DFT results

r²SCAN run on tetragonal TiCuAuIn (I-4m2), (112) surface (remark: on (112), nearest to Au and Cu) finished: r2SCAN energy of H2 fragments coadsorbed on neighboring sites = -0.56 eV
r²SCAN run on δ-FeAl3Si2 (Pbcn) finished: G = 89 GPa, elastic modulus = 216 GPa
r²SCAN run on tetragonal MnScVO4 (P4122) finished: E_f = -2.88 eV per atom
r²SCAN run on rhombohedral Co3NiAs12 (R-3) finished: mean atomic volume = 17.4 Å³ per atom
a search for hops corrected in HSE06 (with a learned potential, which alone relaxed some or all structures) run on orthorhombic AgCdF3 (Pnma), ion: F, by: vacancy, directions: 3 finished: HSE06 migration energy for three-dimensional vacancy-mediated F diffusion = 0.35 eV
r²SCAN run on tetragonal Fe2Ga (I4/mmm), (110) surface finished: workfunction = 4.68 eV
r²SCAN run on hexagonal Ca2Sc3Ge3 (P63/mcm) finished: ρ_calc = 3.92 g cm⁻³, E_compound − E_competing phases = 122 meV atom⁻¹, cohesive energy = 4.22 eV per atom, D(EF) = 0.15 per eV per atom
r2SCAN+rVV10 run on GdTaO4 (P2/c), (11-1) surface finished: surface energy = 1.13 J/m2